Computed values

According to DFT-r2SCAN, the titanium rhodium tin antimonide Ti4Rh4SnSb3 [P-43m] has a net magnetic moment μ of 0.0 μB per atom.
According to DFT-r2SCAN, CdCu2GeS2Te2 [Pmn21] has a net magnetic moment μ of 0.0 μB per atom.
According to DFT-HSE06, ordered AgTe1.5S0.5 [P21/c] has a net magnetic moment μ of 0.0 μB per atom.
According to r2SCANh, Cu16S32Si7Zn8Zr [Cm] has a net magnetic moment μ of 0.0 μB per atom.
At the DFT-r2SCAN level, SbSc3Te2 [R-3m] shows a net magnetic moment μ of 0.0 μB per atom.
At the DFT-r2SCAN level, Hf5Re4Cu intermetallic [P4/mmm] shows a net magnetic moment μ of 0.0 μB per atom.
At the DFT-r2SCAN level, LaO6PdSb [P312] shows a net magnetic moment μ of 0.0 μB per atom.
At the DFT-r2SCAN level, La2Ni2Zn [Immm] shows a net magnetic moment μ of 0.0 μB per atom.
At the DFT-r2SCAN level, MoIr3 intermetallic [P63/mmc] shows a net magnetic moment μ of 0.0 μB per atom.
At the DFT-r2SCAN level, Hf4AgZn intermetallic [P4/mmm] shows a net magnetic moment μ of 0.0 μB per atom.
According to r2SCAN+rVV10, Br9Nb2S4Tl5 [Immm] has a net magnetic moment μ of 0.0 μB per atom.
At the DFT-r2SCAN level, Ba2Rh3 intermetallic [P-3m1] shows a net magnetic moment μ of 0.4 μB per atom.
At the r2SCAN+rVV10 level, S3Sb8 [R-3m] shows a net magnetic moment μ of 0.0 μB per atom.
At the DFT-r2SCAN level, ZrNi4Sn intermetallic [F-43m] (remark: the magnetic order is undecided) shows a net magnetic moment μ of 0.1 μB per atom.
At the HSEsol level, Al31GaP16Sb16 [C2] shows a net magnetic moment μ of 0.0 μB per atom.
At the rev-vdW-DF2 level, Sb2SiSe4 [R-3m] shows a net magnetic moment μ of 0.0 μB per atom.